Computed values

* La1 O4 Y1 (Cm): derived from first-order quasi-harmonic phonons in HSE06 (with r2SCAN's k-mesh correction) HSE06 mismatch in average coefficient of linear thermal expansion over 300–1000 K against a target of 5 × 10⁻⁶/K 5.83 10⁻⁶/K